Crystal	Space group	System	Theory	Remark	Result
CoF4Se2Y2	#194	-	r²SCAN+rVV10	-	atomic volume 15.7 Å³/atom
Bi2PdSr	#129	no spin	r2SCAN	-	enthalpy of formation -0.64 eV atom⁻¹
CuPtSe2	#156	-	r²SCAN+rVV10	-	calculated density 8.44 g/cc; E_hull (compound itself excluded from the hull) 269 meV/atom; crystal binding energy relative to isolated atoms 3.99 eV atom⁻¹; DOS at EF 0.54 per eV per atom
MgO6Ti3	#206	-	r2SCAN	-	atomic volume 10.5 Å³/atom
Mo4Si	#58	-	r2SCAN	-	calculated VBM–CBM gap 0.00 eV
Rh2Pd3Bi4	P63/mmc	-	r²SCAN+rVV10	-	calculated VBM–CBM gap 0.00 eV
C4Fe8PrScSi4Tb2	#15	-	r2SCAN	4f moments left out	net spin moment 0.00 Bohr magnetons per atom
Ga3O4	#166	-	r2SCAN	-	enthalpy of formation -1.75 eV atom⁻¹
Sr2Y2Al3TaO12	P1	-	r2SCAN	-	net spin moment 0.00 Bohr magnetons per atom
AgAs4Ge2In	#82	-	r2SCAN	-	atomic volume 24.9 Å³/atom
MgPd9P12	P21/c	no spin	r²SCAN+rVV10	-	atomic volume 16.2 Å³/atom
Ni5Th	#191	-	r2SCAN	-	calculated density 10.60 g/cc; E_hull (compound itself excluded from the hull) -55 meV/atom; crystal binding energy relative to isolated atoms 5.23 eV atom⁻¹; DOS at EF 0.78 per eV per atom